Computed values

GaN(10-10) slab with each top Ga terminated by a single NH₂ and each top N by a single H, surface Ga atom (bonded to 4 N; 2.7 Å below the surface's top heavy atom; one of 6 alike) / r2SCAN+rVV10 / Ga-N bond length (min) 1.93 Å / max. Ga-N bond distance 1.94 Å